TiNi3-type ThPd3, neutral Pd vacancy (site 1 of 2), 32-atom cell | r²SCAN | density of electronic states g(E) within roughly 0.4 eV on either side of the Fermi level: 0.252 states/eV per atom
Heusler LiAg2In, Mg substitutional on Ag, 1 in 16 | vdW-DF-C09 | density of electronic states g(E) within roughly 0.4 eV on either side of the Fermi level: 0.288 states/eV per atom
SnSi4Ge2C3 in Cm | GGA-PBE | density of electronic states g(E) within roughly 0.4 eV on either side of the Fermi level: 0.113 states/eV per atom | SnSi4Ge5–SnSi4C5 mixing energy (Cm endmembers as reference): 257.5 meV atom⁻¹
Hf2ZrTiSi4 in Pm | r²SCAN | density of electronic states g(E) within roughly 0.4 eV on either side of the Fermi level: 0.291 states/eV per atom